{"compound": "bixbyite In2O3", "space_group": "Ia-3", "system": "zinc-zirconium pair (Zn_In–Zr_In), charge state +1, total spin 1/2, In sites with CN = 6 (avg. In–O 2.19 Å) and CN = 6 (avg. 2.19 Å), point group ≈ C1", "method": "DD-PBE0 on HSE06 geometries", "sum of In atomic spin populations [electrons]": -0.02, "sum of O atomic spin populations [electrons]": 1.02, "sum of Zn atomic spin populations [electrons]": 0.00, "sum of Zr atomic spin populations [electrons]": 0.00}